According to r2SCAN+SOC, the tetragonal Mg3Sc4Hf (110) surface in P4/mmm, tetragonal (11.4 Å film) has a work function φ of 3.44 eV.
At the r2SCAN+rVV10 level, a thin film exposing the (0001) face of Ag3Sn (about 7 Å thick, with Pb for the outermost Sn) shows a work function φ of 4.41 eV.
At the r2SCAN+SOC level, the monoclinic Mo3Al8 (100) surface in C2/m, monoclinic (4.5 Å film) shows a work function φ of 4.04 eV.
At the r²SCAN level, a neutral Se vacancy (next to 1 Pt and 2 Sn) in a sheet of TiSn2Pt2Se10 (30-atom cell) shows a work function φ of 5.18 eV.
According to HSE12, the tetragonal Ag4Cu (100) surface in I4/m, tetragonal (9.5 Å film) (remark: doubtful) has a work function φ of 3.91 eV.
At the r²SCAN level, the tetragonal Pt2Pd (110) surface in I4/mmm, tetragonal (3.9 Å film) shows a work function φ of 5.58 eV.
According to HSEsol, the orthorhombic Ca2Zn3 (100) surface in Immm, orthorhombic (8.8 Å film) has a work function φ of 3.11 eV.
At the optB88-vdW level, the (100) surface of Ba2Y2Ge2O in I4/mmm (11.6 Å film) shows a work function φ of 2.07 eV.